Simulation summary

Compound	Symmetry	Case	Method	Atomic volume [A^3/atom]
TiMoZn$_4$	#216	-	r2SCAN meta-GGA	14.0
MgHg2ZnSe4	R3m	+1.6% uniaxial strain along [0001]	HISS+SOC	26.6
Ba2AuSb	Fm-3m	+3% biaxial strain in the (001) plane	DFT (PBEsol)	34.9
Au$_5$Tl	#65	-	r2SCAN meta-GGA	18.8